DFT results

We ran HSE06@PBE on In2GaAlN4 in Pm (-1% strain applied along the [010] axis) and found that its calculated E_g (direct) is 1.696 eV.